Within rVV10, SnVSe2Te2 [P3m1] is found to have a density of states N(E) averaged over approximately E_F ± 0.2 eV of 0.519 states/eV per atom, a spin polarization around the Fermi energy of 11.39 % and a maximum local spin moment of 1.019 Bohr magnetons.